Simulation summary

K2Li4UO6 (space group P-3m1) was studied in MN12-SX, where its calculated smallest valence-to-conduction band gap at the same k-point equals 4.442 eV.